First-principles data

A N_O-N_O pair in monoclinic hafnia (charge +1, spin 1/2, on the O site with 3 Hf at a mean 2.08 Å and the O site with 3 Hf at a mean 2.08 Å, about C1 symmetry, nucleus: N with 1 N at 1.36 Å and 3 Hf at 2.19 to 2.20 Å, part of the defect, 1.36 Å from the atom with the most spin) was studied in r2SCAN on HSE06 geometries, where its Voronoi atomic spin population ρ equals 0.238 electrons.

Within DD-PBE0 on HSE06 geometries, the point defect P_O in monoclinic gallium(III) oxide (charge 0, spin 1/2, on the O site with 3 Ga at a mean 1.91 Å, about Cs symmetry, nucleus: P with 3 Ga at 2.20 to 2.28 Å, part of the defect and with the most spin) (remark: this charge is never the stable one) is found to have a Voronoi atomic spin population ρ of 0.669 electrons.

Pt on Si's site in diamond cubic Si (space group Fd-3m) (charge +1, spin 1/2, about C3v symmetry, nucleus: Si with 4 Si at 2.36 Å, 9.81 Å from the atom with the most spin, mean of 3 alike) was studied in DD-PBE0 on HSE06 geometries, where its Voronoi atomic spin population ρ equals 0.008 electrons.

A V_Si-B_Ge pair in zinc-blende SiGe (an ordered alloy, charge 0, spin 1/2, about Cs symmetry, nucleus: Si with 4 Ge at 2.40 to 2.41 Å, 6.08 Å from the atom with the most spin, mean of 2 alike) was studied in HSE06, where its Voronoi atomic spin population ρ equals 0.020 electrons, its s-projected spin magnetization within the atom's PAW sphere equals 0.001 electrons and its p-projected spin magnetization within the atom's PAW sphere equals 0.007 electrons.

Within r2SCAN on HSE06 geometries, a F_i-F_i pair in 4H-silicon carbide (4H polytype, charge -1, spin 1/2, about Cs symmetry, nucleus: C with 3 Si at 1.81 to 1.86 Å, with the most spin) (remark: this charge is never the stable one) is found to have a Voronoi atomic spin population ρ of 0.712 electrons.

The point defect Nb_Si in quartz (silicon dioxide) (space group #154) (charge -1, spin 1, about C2 symmetry, nucleus: Si with 4 O at 1.58 to 1.63 Å, 3.2 Å from the atom with the most spin, mean of 2 alike) was studied in r2SCAN on HSE06 geometries, where its Voronoi atomic spin population ρ equals 0.008 electrons.

Within HSE06, a V_N-P_Si pair in beta-silicon nitride (charge +1, spin 1/2, on the N site with 3 Si at a mean 1.74 Å, about C1 symmetry, nucleus: Si with 3 N at 1.73 to 1.75 Å, 2.96 Å from the atom with the most spin) (remark: this charge is never the stable one) is found to have a Voronoi atomic spin population ρ of 0.194 electrons, a s-projected spin magnetization within the atom's PAW sphere of 0.027 electrons, a p-projected spin magnetization within the atom's PAW sphere of 0.052 electrons and a d-projected spin magnetization within the atom's PAW sphere of 0.011 electrons.

The point defect B_Ge in alpha-quartz germania (space group #152) (charge +1, spin 1, about C1 symmetry, nucleus: O with 1 B at 1.56 Å and 1 Ge at 1.90 Å, with the most spin) was studied in r2SCAN on HSE06 geometries (remark: a lower, rearranged state exists), where its Voronoi atomic spin population ρ equals 0.781 electrons.

A vacancy of Hf in HfSiO4 (space group I41/amd) (charge +1, spin 1/2, about C1 symmetry, nucleus: Si with 4 O at 1.62 to 1.63 Å, 3.43 Å from the atom with the most spin) was studied in DD-PBE0 on HSE06 geometries (remark: the state is in doubt), where its Voronoi atomic spin population ρ equals -0.001 electrons.

The point defect V_Y in bixbyite yttria (charge +1, spin 1, on the Y site with 6 O at a mean 2.28 Å, about C1 symmetry, nucleus: Y with 6 O at 2.23 to 2.32 Å, 2.28 Å from the atom with the most spin) was studied in r2SCAN on HSE06 geometries (remark: the state is in doubt), where its Voronoi atomic spin population ρ equals -0.004 electrons.

Within r2SCAN on HSE06 geometries, O on N's site next to a vacancy of Si in Si2N2O (space group Cmc21) (charge 0, spin 1/2, about C1 symmetry, nucleus: Si with 1 O at 1.61 Å and 3 N at 1.69 to 1.79 Å, 2.51 Å from the atom with the most spin) is found to have a Voronoi atomic spin population ρ of 0.011 electrons.

A H_i-C_O pair in HfZrO4 (HZO) (space group #7) (polar orthorhombic phase, Hf and Zr in alternate (001) planes, charge 0, spin 1/2, on the O site with 2 Hf and 1 Zr at a mean 2.11 Å, about C1 symmetry, nucleus: Hf with 6 O at 2.07 to 2.23 Å, 1 C at 2.15 Å and 1 H at 2.54 Å, 2.15 Å from the atom with the most spin) was studied in PBEsol on HSE06 geometries (remark: this charge is never the stable one), where its Voronoi atomic spin population ρ equals 0.008 electrons.